First-principles data

* NaRhGe2O6 [#162], temperature: 300: Boltzmann equation in PET-MAD, on a structure that the potential relaxed and DFT didn't lattice thermal conductivity in its best direction at 300 K by the Boltzmann equation in a learned potential 7.67 W/(m K), lattice thermal conductivity in its worst direction at 300 K by the Boltzmann equation in a learned potential 0.70 W/(m K), ratio of the best direction's lattice thermal conductivity to the worst's at 300 K by the Boltzmann equation in a learned potential 11.01, mean lattice thermal conductivity with one isotope of each element at 300 K by the Boltzmann equation in a learned potential 5.45 W/(m K), mean width of the phonons, as a share of their frequency, at 300 K by the Boltzmann equation in a learned potential 5.46 %, share of the lattice thermal conductivity that is tunnelling between modes at 300 K by the Boltzmann equation in a learned potential 7.83 %
* KAl2GeAs [#186], temperature: 300: Boltzmann equation in PET-MAD, on a structure that the potential relaxed and DFT didn't lattice thermal conductivity in its best direction at 300 K by the Boltzmann equation in a learned potential 7.36 W/(m K), lattice thermal conductivity in its worst direction at 300 K by the Boltzmann equation in a learned potential 1.76 W/(m K), ratio of the best direction's lattice thermal conductivity to the worst's at 300 K by the Boltzmann equation in a learned potential 4.19, mean lattice thermal conductivity with one isotope of each element at 300 K by the Boltzmann equation in a learned potential 5.57 W/(m K), share of the lattice thermal conductivity that is tunnelling between modes at 300 K by the Boltzmann equation in a learned potential 1.59 %, share of the heat-carrying phonons' scattering that is by four-phonon collisions at 300 K by the Boltzmann equation in a learned potential 12.7 %
* Cu2Pd2O3 [#141], temperature: 300: Boltzmann equation in PET-MAD, on a structure that the potential relaxed and DFT didn't lattice thermal conductivity in its best direction at 300 K by the Boltzmann equation in a learned potential 14.78 W/(m K), lattice thermal conductivity in its worst direction at 300 K by the Boltzmann equation in a learned potential 10.55 W/(m K), ratio of the best direction's lattice thermal conductivity to the worst's at 300 K by the Boltzmann equation in a learned potential 1.40, mean lattice thermal conductivity with one isotope of each element at 300 K by the Boltzmann equation in a learned potential 14.02 W/(m K), share of the lattice thermal conductivity that is tunnelling between modes at 300 K by the Boltzmann equation in a learned potential 3.00 %, share of the heat-carrying phonons' scattering that is by four-phonon collisions at 300 K by the Boltzmann equation in a learned potential 14.0 %
* Zn16SnP12 [#15], temperature: 300: Boltzmann equation in PET-MAD, on a structure that the potential relaxed and DFT didn't lattice thermal conductivity in its best direction at 300 K by the Boltzmann equation in a learned potential 0.94 W/(m K), lattice thermal conductivity in its worst direction at 300 K by the Boltzmann equation in a learned potential 0.59 W/(m K), ratio of the best direction's lattice thermal conductivity to the worst's at 300 K by the Boltzmann equation in a learned potential 1.58, mean width of the phonons, as a share of their frequency, at 300 K by the Boltzmann equation in a learned potential 5.28 %, share of the lattice thermal conductivity that is tunnelling between modes at 300 K by the Boltzmann equation in a learned potential 53.17 %, share of the heat-carrying phonons' scattering that is by four-phonon collisions at 300 K by the Boltzmann equation in a learned potential 19.1 %
* Mg3CdSb8 [C222], temperature: 300: Boltzmann equation in PET-MAD, on a structure that the potential relaxed and DFT didn't lattice thermal conductivity in its best direction at 300 K by the Boltzmann equation in a learned potential 2.32 W/(m K), lattice thermal conductivity in its worst direction at 300 K by the Boltzmann equation in a learned potential 1.84 W/(m K), ratio of the best direction's lattice thermal conductivity to the worst's at 300 K by the Boltzmann equation in a learned potential 1.27, mean lattice thermal conductivity with one isotope of each element at 300 K by the Boltzmann equation in a learned potential 2.06 W/(m K), mean width of the phonons, as a share of their frequency, at 300 K by the Boltzmann equation in a learned potential 1.33 %, share of the lattice thermal conductivity that is tunnelling between modes at 300 K by the Boltzmann equation in a learned potential 3.52 %
* lithium cuprate [#71], temperature: 300: Boltzmann equation in PET-MAD, on a structure that the potential relaxed and DFT didn't lattice thermal conductivity in its best direction at 300 K by the Boltzmann equation in a learned potential 20.87 W/(m K), lattice thermal conductivity in its worst direction at 300 K by the Boltzmann equation in a learned potential 12.52 W/(m K), ratio of the best direction's lattice thermal conductivity to the worst's at 300 K by the Boltzmann equation in a learned potential 1.67, mean lattice thermal conductivity with one isotope of each element at 300 K by the Boltzmann equation in a learned potential 15.97 W/(m K), share of the lattice thermal conductivity that is tunnelling between modes at 300 K by the Boltzmann equation in a learned potential 2.00 %, share of the heat-carrying phonons' scattering that is by four-phonon collisions at 300 K by the Boltzmann equation in a learned potential 7.0 %
* LaWB4 [Pbam], temperature: 300: Boltzmann equation in PET-MAD, on a structure that the potential relaxed and DFT didn't lattice thermal conductivity in its best direction at 300 K by the Boltzmann equation in a learned potential 40.80 W/(m K), lattice thermal conductivity in its worst direction at 300 K by the Boltzmann equation in a learned potential 24.61 W/(m K), ratio of the best direction's lattice thermal conductivity to the worst's at 300 K by the Boltzmann equation in a learned potential 1.66, mean lattice thermal conductivity with one isotope of each element at 300 K by the Boltzmann equation in a learned potential 32.26 W/(m K), mean width of the phonons, as a share of their frequency, at 300 K by the Boltzmann equation in a learned potential 0.54 %, share of the lattice thermal conductivity that is tunnelling between modes at 300 K by the Boltzmann equation in a learned potential 0.62 %